Simulation summary

According to r2SCAN, TaAl3 (space group I4/mmm) (D0₂₂ type, tensile loading along [100] superimposed on 2 GPa hydrostatic tension held fixed, remaining stresses relaxed, stress and strain referred to the hydrostatically stretched state) has a volume change (at 1% tensile strain) of 0.5 %, a volume change (at 2.5% tensile strain) of 1.4 %, a volume change (at 5% tensile strain) of 2.9 %, a volume change (at 7.5% tensile strain) of 4.5 %, a volume change (at 10% tensile strain) of 6.0 % and a volume change (at 12.5% tensile strain) of 7.4 %.
According to r2SCAN, CdSe (space group P63mc) (hexagonal wurtzite, tensile loading parallel to [0001], cell otherwise free to deform) has a volume change (at 15% tensile strain) of 7.4 %, a volume change (at 16.5% tensile strain) of 8.8 %, a volume change (at 17.5% tensile strain) of 9.9 %, a volume change (at 18.1% tensile strain) of 10.8 %, a volume change (at 18.8% tensile strain) of 11.8 % and a volume change (at 20% tensile strain) of 13.9 %.